formula; symmetry; case; experimental value; theory; remark; result
tetragonal niobium nickel platinum silicide Nb4NiPt3Si8; #121; -; -; PET-OMat-S (machine-learned potential); -; "shear modulus (Hill average) 74.97 GPa; Young's modulus (Hill average) 194.5 GPa; highest zone-centre vibration of the computed cell 353.6 cm⁻¹; energy of mixing from NbNiSi2 and NbPtSi2 in the P4/nmm structure -5.122 meV/atom; Poisson's ratio (Hill average) 0.297; longitudinal speed of sound in a polycrystal 5.540 km/s"
monoclinic strontium scandium copper telluride SrScCuTe3(010); #11; 4.2-Å-thick slab; -; MS1; doubtful: it includes the strain energy of another functional's geometry; surface energy 0.35 J/m2
HfTiGe2O8; Imm2; neutral O vacancy (site 1 of 4), 24-atom cell; -; HSE06 hybrid DFT; -; "computed widest gap near the Fermi level 1.326 eV; computed gap between filled and empty levels 1.326 eV"
Zr6CI12; R-3; Cl substituting for I (3-fold site), 1 in 24; -; revPBE0; doubtful; "computed widest gap near the Fermi level 1.407 eV; computed gap between filled and empty levels 1.407 eV"
trigonal rubidium lithium cobalt chloride Rb2LiCoCl6(11-20); #164; 10.3-Å-thick slab; -; DFT (PBEsol); -; ionization energy 5.66 eV
tetragonal HgCd2S2Te(100); #119; 6.5-Å-thick slab; -; HSE06 hybrid DFT; -; electron affinity 4.06 eV
hexagonal close-packed aluminum(10-11); -; 6.5-Å-thick slab; Al (Fm-3m): mean surface energy 0.98 J/m²; CHGNet 0.3.0 (machine-learned potential); -; surface energy 0.46 J/m2
Sc5In2AlN8; C222; neutral Sc vacancy (site 1 of 4), 48-atom cell, from the pure elements; -; DFT-LDA; doubtful: it includes the strain energy of another functional's geometry; formation energy 8.81 eV
orthorhombic HC2N3(110); #36; 3.9-Å-thick slab; -; HSE12s; -; computed smallest direct gap 4.341 eV
orthorhombic calcium magnesium oxide CaMg3O4; #47; nitrogen replacing oxygen (site 2 of 3), site fraction 1/16; -; r²SCAN+D4; -; "net spin moment of the cell 1 μB; largest spin moment on one atom 0.686 μB"
trigonal Ta-W-Cr compound Ta3WCr8; #156; -; -; mBEEF; -; density of states within about 0.4 eV of the Fermi level 1.067 states/eV per atom
rhombohedral KO3I(11-20); -; 9.2-Å-thick slab; -; HSE06@PBE; -; electron affinity 2.59 eV
orthorhombic niobium platinum silicide NbPtSi(010); #62; 5.7-Å-thick slab; -; DFT (PBEsol); -; work function 4.69 eV
rhombohedral yttrium rhodium germanide Y2Rh3Ge; #166; lanthanum replacing yttrium, site fraction 1/8; -; HSE06 hybrid DFT; -; substitution energy 0.29 eV
orthorhombic VSmO3; -; -; -; DFT (PBEsol); -; "density of states within about 0.4 eV of the Fermi level 1.720 states/eV per atom; spin polarisation near the Fermi level 81.14 %; largest spin moment on one atom 5.350 μB"
monoclinic BaHBrCl; #6; -; -; optPBE-vdW; -; volume 27.5 Å³/atom
cubic AgBC4N4 (silver tetracyanoborate); #215; gold replacing silver, site fraction 1/4; -; DFT (PBEsol); -; substitution energy 0.94 eV
tetragonal PdSi3P4; #121; boron replacing silicon (site 2 of 2), site fraction 1/12; -; DFT (PBEsol); -; substitution energy 0.53 eV
tetragonal Ti-V-Pt compound TiV2Pt9; #123; tin replacing vanadium, site fraction 1/8; -; r2SCAN meta-GGA; -; "density of states within about 0.4 eV of the Fermi level 0.677 states/eV per atom; spin polarisation near the Fermi level 47.86 %; net spin moment of the cell 10.51 μB; largest spin moment on one atom 1.896 μB"
orthorhombic calcium silver silicide CaAg2Si2; #69; -; -; HISS; -; density of states within about 0.4 eV of the Fermi level 0.231 states/eV per atom
hexagonal zirconium chromium phosphide ZrCr6P4; #187; neutral zirconium on the chromium site (11-fold site), 33 atoms per supercell, pure elements as reference; -; MACE-MPA-0 (machine-learned potential); -; formation energy -0.39 eV
Ir-Rh compound IrRh4; -; (110)-cut slab, approx. thickness: 8 Å, orientation: {210} (parent cubic basis), substitution: Cu for outermost Rh; -; mBEEF; -; computed band gap 0.00 eV
orthorhombic GaInSSe; #31; -; -; PET-MAD-S 1.6+D3(BJ) (machine-learned potential); without LO-TO splitting; highest zone-center phonon frequency 356 cm-1
orthorhombic Ti-Co-Cu compound Ti6CoCu5; #35; -; -; r²SCAN+rVV10; -; volume 13.8 Å³/atom
triclinic AlTiBrCl5; #1; -; -; r2SCAN meta-GGA; -; "density 3.090 g/cm³; mean distance to the nearest neighbour 2.368 Å; lattice constant a 6.040 Å; lattice constant b 6.128 Å; lattice constant c 6.541 Å; mean distance from Br to its 2 nearest neighbours 2.525 Å"
Hf2ZrSn2Se10; P-1; neutral Sn vacancy, 30-atom cell; -; r²SCAN+D3(BJ); -; density of states within about 0.4 eV of the Fermi level 0.404 states/eV per atom
rhombohedral InTeS2(10-10); #166; 10.9-Å-thick slab; -; DFT (PBEsol); -; computed band gap 0.00 eV
cubic scandium oxide Sc4O; #221; neutral native oxygen interstitial, O-rich environment, 35 atoms per supercell; -; r2SCAN meta-GGA; -; formation energy -6.62 eV
orthorhombic K5H4F; #71; -; -; r2SCAN meta-GGA; -; volume 21.6 Å³/atom
tetragonal Mg-La-Zn compound MgLa2Zn; #123; -; -; MACE-MPA-0 (machine-learned potential); -; lowest optical phonon at the zone centre (negative if imaginary) 72.62 cm⁻¹
WSnS4; C2/m; sheet, 2 layers; -; DFT-LDA; doubtful; work function 6.14 eV
monoclinic Au-Ag-In compound Au5Ag2In3; #15; -; -; SOGGA; -; density of states within about 0.4 eV of the Fermi level 0.307 states/eV per atom